Simulation summary

crystal & symmetry & case & method & result \\
\hline
RbCsGe$_{2}$Cl$_{6}$ & Pm, monoclinic & - & r²SCAN & calculated lowest direct bandgap 4.078 eV \\
TaP & Fm$\bar{3}$m, cubic & - & MS2 & near-Fermi-level density of states (DOS, window half-width ≈ 0.2 eV) 0.649 states/eV per atom \\
B2 PdCu & - & biaxial ε$_{∥}$ = -1%, (001) plane & MEAM (force field) & E$_{strain}$ 0.265 meV per atom; mean in-plane normal stress in the tension-positive convention -0.306 GPa \\
MnCuAsO$_{4}$ & Pnma, orthorhombic & - & PBE+U & magnetization M 0.00 μB per atom \\